First-principles data

crystal & symmetry & case & theory & nearest-neighbor Hf-P distance (charge state +1) [Å] & Hf off-site displacement, q = +1 [Å] & nearest-neighbor Hf-P distance (charge state 0) [Å] & Hf off-site displacement, q = 0 [Å] \\
\hline
ordered In$_{0.5}$Al$_{0.5}$P & P-4m2, #115 & $\mathrm{Hf_{In}}$ & DD-RSH-CAM & 2.50 & 0.02 & 2.54 & 0.03 \\